Crystal & System & Theory & Remark & Result \\
\hline
H interstitial near the interface of SiO$_{2}$ and Si$_{0.75}$Ge$_{0.25}$(110) strained to Si & 0.4 Å inside a-SiO$_{2}$ from interface 1, Si coordination number 1 (q = +1) and 1 (q = -1) & TASK & one site in one model; one charge is only metastable; its rebonding leaves an atom further out short of a bond; the same calculation in HSE06 missed its lab check & transition level above valence band of Si0.75Ge0.25 (0/-1) -0.34 eV \\
O at an interstitial site near the interface between HfO$_{2}$/SiO$_{2}$ and strained Si$_{0.75}$Ge$_{0.25}$(001) (in-plane lattice parameter of Si) & 0.0 Å into the Si0.75Ge0.25 from interface 1, the upper (001) face of Si0.75Ge0.25 against SiO2, bonded to 2 Si at charge 0, bonded to 2 Si at charge -2 & hybrid DFT (HSE06) & one site in one model; one charge is only metastable; its rebonding leaves an atom further out short of a bond; the defect moves or rebonds away from this site; not converged with the cell's size; this method missed its lab check & transition level above valence band of Si0.75Ge0.25 (0/-2) 2.01 eV; transition level below conduction band of Si0.75Ge0.25 (0/-2) -1.10 eV; transition level above valence band of amorphous SiO2 (0/-2) 6.23 eV; transition level below conduction band of amorphous SiO2 (0/-2) 1.24 eV; transition level above valence band of amorphous HfO2 (0/-2) 5.47 eV; transition level below conduction band of amorphous HfO2 (0/-2) 0.09 eV \\
Co on Si's site near the interface of pseudomorphic Si0.75Ge0.25 on Si(001) & 2.1 Å into the Si$_{0.75}$Ge$_{0.25}$ from interface 1, site bonded to 4 Si & hybrid DFT (HSE06) & one site in one model & transition level above valence band of Si0.75Ge0.25 (0/-1) 0.31 eV; transition level below conduction band of Si0.75Ge0.25 (0/-1) 0.60 eV; transition level above valence band of Si (0/-1) 0.57 eV; transition level below conduction band of Si (0/-1) 0.55 eV; transition level above valence band of Si0.75Ge0.25 (-1/-2) 0.69 eV; transition level below conduction band of Si0.75Ge0.25 (-1/-2) 0.22 eV \\